First-principles data

Crystal  Symmetry  Method  Remark  Energy of mixing ΔE_mix (reference states: SrTeF6 and SrTeH6, both in space group C2/m) [meV per atom]
SrTeH2F4  No. 2  LDA  doubtful: it includes the strain energy of another functional's geometry  59.16